In2Ni3Sn (R32) by DFT-LDA => DOS near E_F (about ±0.4 eV) 0.512 states/eV per atom
LaAgCdSb2 (P3m1), at 4 GPa by HSE06 hybrid DFT (remark: without LO-TO splitting) => highest Γ-point phonon frequency 157 cm-1
Ba2CuAu (R3m) by HSE06 hybrid DFT => lowest ω_opt(Γ) (< 0 if imaginary) 47.72 cm-1
Ruddlesden-Popper Ba2O4Zr (I4/mmm), biaxial ε_∥ = -4.5%, (001) plane by EV93 => ε_∞ (isotropic average) 4.394, directionally averaged long-wavelength refractive index 2.096, birefringence (n_e − n_o) -0.016
CoMn2Zn (P4mm), biaxial ε_∥ = -1.5%, (100) plane by rev-vdW-DF2 => computed band gap E_g 0.0 eV
C2CuK (P4/mmm) by HSE06 hybrid DFT => bulk modulus K 32 GPa
BaO6Ta2 (C2/m) by r2SCAN meta-GGA => D_calc 7.008 g cm⁻³, mean nearest-neighbour distance 1.968 Å, lattice parameter along the a axis 9.927 Å, b 3.901 Å, length of lattice vector c 7.872 Å, lattice parameter β (conventional cell) 112.3 degrees; vs measured: BaO6Ta2 (hexagonal, P6/mmm): density 7.65 g/cm³ (experimental density)
RbSeTeY (R3m) by DFT (PBEsol) => static dielectric constant ε_0 13
CdSn3Sr2 (Cm) by HSE06 hybrid DFT (remark: without LO-TO splitting) => highest Γ-point phonon frequency 140 cm-1
CdMg4O6Zn (Pm) by DFT (PBEsol) => enthalpy of formation -2.1 eV/atom
ordered Mg0.2Cd0.4Hg0.4Te (Imm2) by HSE06 hybrid DFT => computed band gap E_g 1.0 eV
FIO2 (Cc) by QSGW => computed direct band gap 5.085 eV
HfMo2O (Cmmm) by r2SCAN meta-GGA => volume 15 Å³/atom
W2MnRu (Fm-3m) by WC => magnetic moment per atom 0.4 μB per atom
In2O6Sc3Y (C2/m) by MACE-MPA-0 (machine-learned potential) => G_Hill 38.96 GPa, Hill Young's modulus E_H 103.1 GPa, ω_max(Γ) of the simulation cell 521.4 cm-1, energy of mixing ΔE_mix (reference states: YScO2 and InScO2, both in space group R-3m) -8.096 meV per atom, polycrystalline Poisson's ratio ν (Hill average) 0.323, longitudinal sound velocity v_l (polycrystalline) 5.679 km/s
ordered AlP0.5Sb0.5 (I-42d) by r2SCAN meta-GGA => volume 25 Å³/atom